* CoGa2Al6 in P-62m, no. 189: r²SCAN interband part of Im ε(ω) at a photon energy of 0.5 eV 38, interband part of Im ε(ω) at a photon energy of 0.75 eV 29, interband part of Im ε(ω) at a photon energy of 1 eV 35, interband part of Im ε(ω) at a photon energy of 1.25 eV 24, interband part of Im ε(ω) at a photon energy of 1.5 eV 30, interband part of Im ε(ω) at a photon energy of 2 eV 44
* NiAs-type zirconium monotelluride in P63/mmc, no. 194: r²SCAN interband part of Im ε(ω) at a photon energy of 0.5 eV 53, interband part of Im ε(ω) at a photon energy of 0.75 eV 43, interband part of Im ε(ω) at a photon energy of 1 eV 36, interband part of Im ε(ω) at a photon energy of 1.25 eV 30, interband part of Im ε(ω) at a photon energy of 1.5 eV 24, interband part of Im ε(ω) at a photon energy of 2 eV 17